First-principles data

the aqueous cleavage of the Ge-H bond of GeH(GeH3)2-H (a cluster model of germanium) by NH2O⁻, 3 further explicit waters, etchant at 1 mol/L, associative path by ωB97M-V/SMD//B3LYP-D4 (remark: this method missed its lab check; no saddle was found, so a constrained structure stands in for it) → electronic energy of the first transition state (Ge-O bond formation) relative to the separated reactants 20.6 kJ mol⁻¹